Crystal & Space group & System & Method & Remark & Result & experiment \\
\hline
MgGeBr$_6$ & R3 & 2D sheet, 1L nanosheet & PBE+D3(BJ) & - & electron affinity 5.51 eV & - \\
Pt$_2$Pd$_4$Ge$_3$ & Amm2 & - & PET-OMat-S (machine-learned potential) & - & volume per atom 15.7 Å^3/atom & - \\
ordered Cd$_{0.25}$Mg$_{0.75}$Se & P-43m & - & PET-OMat-S (machine-learned potential) & - & E$_{form}$ -1.09 eV atom⁻¹ & - \\
chalcopyrite silver gallium selenide & - & (110) surface, film 4.2 angstroms in thickness & PBEsol+D3 & - & electron affinity 3.78 eV & - \\
Pd$_2$LaGe$_2$ & Fmmm & at a (110) biaxial strain of +1.6%, indices referred to the ordered structure's axes & SCAN & - & density of electronic states g(E) within roughly 0.4 eV on either side of the Fermi level 0.571 states/eV per atom & - \\
NiCoW$_2$ & Pmmm & (110) surface, film 6.5 angstroms in thickness & PBE & - & density of electronic states g(E) within roughly 0.2 eV on either side of the Fermi level 1.161 states/eV per atom & - \\
ZrO2 & P42/nmc & (100) surface, 7.2 Å film & r²SCAN & doubtful: the cells may differ in a second way, such as a distortion that only some of them made, so their differences needn't come from the stated change & calculated direct gap E$_g$,dir 4.054 eV & ZrO2 (tetragonal, P42/nmc): smallest direct gap 5.87 eV (film, nanostructure, 5 nm layers in Al2O3 nanolaminate, Al2O3 absorption subtracted, optical transmission and reflection) \\
Sc4InN5 & C2/m & - & r²SCAN & - & calculated direct gap E$_g$,dir 1.669 eV & - \\
ordered AgMg$_{1.5}$Zn$_{0.5}$ & P6$_3$/mmc & - & PBEsol & - & density of electronic states g(E) within roughly 0.4 eV on either side of the Fermi level 0.257 states/eV per atom; G$_{VRH}$ 24.31 GPa; Young's modulus (Voigt–Reuss–Hill average) 63.26 GPa; elastic constant C$_{11}$ 73.81 GPa; elastic constant C$_{12}$ 29.55 GPa; elastic constant C$_{13}$ 44.73 GPa & - \\
ZnHg$_2$Te$_3$ & P1 & neutral missing tellurium atom (site 4 of 6), 24-atom host supercell & r²SCAN & - & avg. 1NN radial relaxation around the defect (+ outward, − inward) -0.460 Å; greatest distance moved by any host atom 3.211 Å & - \\
ordered Si$_{0.75}$Ge$_{0.25}$PBr & C2 & - & rev-vdW-DF2 & - & formation energy referenced to the Ima2 phases of SiPBr and GePBr -11.73 meV per atom & - \\
CuAgCl$_2$ & P3m1 & (11-20) surface, film 3.9 angstroms in thickness & HSE06 & - & calculated direct gap E$_g$,dir 2.984 eV & - \\